Formula	System	Method	Remark	QCC C_Q for Zn-67 [MHz]	Electric-field-gradient (EFG) asymmetry η
amorphous InGaZnO4 of low density (5.53 g/cm³)	Zn atom (bonded to 4 O at 1.89 to 2.07 Å), defect-free, quenched sample 5	r2SCAN meta-GGA	such values missed their lab check; a learned potential made the glass	-20.7	0.52